First-principles data

r2SCAN run on NaCaBe2(BO3)2F (Cc) finished: nearest neighbours (B–O) = 1.37 Å, nearest neighbours (Be–O) = 1.59 Å, nearest neighbours (Be–F) = 1.65 Å, nearest neighbours (Ca–O) = 2.35 Å, nearest neighbours (Na–F) = 2.40 Å
r2SCAN run on BaFe2P2 (I4/mmm) finished: nearest neighbours (Fe–P) = 2.31 Å, nearest neighbours (Ba–P) = 3.37 Å
r2SCAN+U run on Ag5Co2F12 (C2/m) finished: nearest neighbours (Co–F) = 1.84 Å, nearest neighbours (Ag–F) = 2.14 Å
r2SCAN run on Ba7In2Se6F8 (C2/m) finished: nearest neighbours (In–Se) = 2.53 Å, nearest neighbours (Ba–F) = 2.55 Å
r2SCAN run on Ru2Al3 (I4/mmm) finished: nearest neighbours (Ru–Al) = 2.51 Å
r2SCAN run on Ti2Nb2C3 (C2/m) finished: nearest neighbours (Ti–C) = 2.12 Å, nearest neighbours (Nb–C) = 2.14 Å
r2SCAN+rVV10 run on Na3Sr3GaAs4 (P6_3mc) finished: nearest neighbours (Ga–As) = 2.50 Å, nearest neighbours (Na–As) = 2.91 Å, nearest neighbours (Sr–As) = 3.19 Å
r2SCAN+U run on MgFeTi4O10 (Amm2) finished: nearest neighbours (Ti–O) = 1.81 Å, nearest neighbours (Mg–O) = 2.00 Å, nearest neighbours (Fe–O) = 2.01 Å
r2SCAN run on δ-Y2S3 finished: nearest neighbours (Y–S) = 2.63 Å
r2SCAN run on Zr(AsO4)F (C2/m) finished: nearest neighbours (As–O) = 1.65 Å, nearest neighbours (Zr–O) = 2.06 Å, nearest neighbours (Zr–F) = 2.09 Å
r2SCAN run on Ca3MnN4 (Pnma) finished: nearest neighbours (Mn–N) = 1.71 Å, nearest neighbours (Ca–N) = 2.31 Å
r2SCAN+rVV10 run on tetragonal TlSe (I4/mcm) finished: nearest neighbours (Tl–Se) = 2.70 Å
r2SCAN run on Gd2B3C2 (Cmmm) finished: nearest neighbours (B–C) = 1.43 Å, nearest neighbours (Gd–C) = 2.56 Å
r2SCAN run on LiGdO2 (Pnma) finished: nearest neighbours (Li–O) = 1.90 Å, nearest neighbours (Gd–O) = 2.24 Å
r2SCAN run on Au7P10I (P-31m) finished: nearest neighbours (P–P) = 2.22 Å, nearest neighbours (Au–P) = 2.32 Å, nearest neighbours (Au–I) = 3.10 Å
r2SCAN run on monoclinic WP2 finished: nearest neighbours (P–P) = 2.19 Å, nearest neighbours (W–P) = 2.47 Å
r2SCAN+rVV10 run on Rb5NpO5 (C2/m) finished: nearest neighbours (Np–O) = 2.01 Å, nearest neighbours (Rb–O) = 2.77 Å
r2SCAN run on YbAgO2 (R-3m) finished: nearest neighbours (Ag–O) = 2.06 Å, nearest neighbours (Yb–O) = 2.23 Å
r2SCAN run on Ho2ZnS4 (Pnma) finished: nearest neighbours (Zn–S) = 2.28 Å, nearest neighbours (Ho–S) = 2.70 Å
r2SCAN run on ramsdellite TiO2 finished: nearest neighbours (Ti–O) = 1.87 Å
r2SCAN run on Ca2MgAsN (P4/mmm) finished: nearest neighbours (Mg–N) = 2.09 Å, nearest neighbours (Ca–N) = 2.40 Å, nearest neighbours (Ca–As) = 3.18 Å
r2SCAN run on Ni21In2P6 (Fm-3m) finished: nearest neighbours (Ni–P) = 2.14 Å, nearest neighbours (Ni–Ni) = 2.36 Å, nearest neighbours (Ni–In) = 2.57 Å
r2SCAN run on Al4SiO8 (C2/m) finished: nearest neighbours (Si–O) = 1.72 Å, nearest neighbours (Al–O) = 1.74 Å
r2SCAN+U run on FeV(P2O7)2 (P1) finished: nearest neighbours (P–O) = 1.48 Å, nearest neighbours (V–O) = 1.82 Å, nearest neighbours (Fe–O) = 1.98 Å
r2SCAN run on orthorhombic CoTe2 (Pnnm) finished: nearest neighbours (Co–Te) = 2.62 Å
r2SCAN run on argyrodite Li6O(PO4)Cl finished: nearest neighbours (P–O) = 1.54 Å, nearest neighbours (Li–O) = 1.92 Å, nearest neighbours (Li–Cl) = 2.90 Å
r2SCAN+rVV10 run on BaYCuTe3 (Cmcm) finished: nearest neighbours (Cu–Te) = 2.64 Å, nearest neighbours (Y–Te) = 3.02 Å, nearest neighbours (Ba–Te) = 3.46 Å
r2SCAN run on Nd(OH)2Cl (P2_1/m) finished: nearest neighbours (O–H) = 0.96 Å, nearest neighbours (Nd–O) = 2.42 Å, nearest neighbours (H–Cl) = 2.55 Å
r2SCAN run on AlVO4 (P6_3mc) finished: nearest neighbours (V–O) = 1.70 Å, nearest neighbours (Al–O) = 1.74 Å
r2SCAN+U run on Ti2VO6 (Pnnm) finished: nearest neighbours (V–O) = 1.81 Å, nearest neighbours (Ti–O) = 1.88 Å
r2SCAN run on 1T-LiTiS2 (P-3m1) finished: nearest neighbours (Ti–S) = 2.48 Å, nearest neighbours (Li–S) = 2.59 Å
r2SCAN run on CuAl2Cr3Se8 (R3m) finished: nearest neighbours (Cu–Se) = 2.40 Å, nearest neighbours (Al–Se) = 2.41 Å, nearest neighbours (Cr–Se) = 2.50 Å